Calculated properties

When a complex of a N vacancy and C on the N site in cubic BN (No. 216) (charge +1, spin 1/2, about Cs symmetry, nucleus: B with 1 C at 1.49 Å and 2 N at 1.50 Å, 2.94 Å from the atom with the most spin) is calculated with r²SCAN on HSE06 geometries, the C$_Q$(¹¹B) is 4.02 MHz and the Voronoi atomic spin population ρ is 0.085 electrons.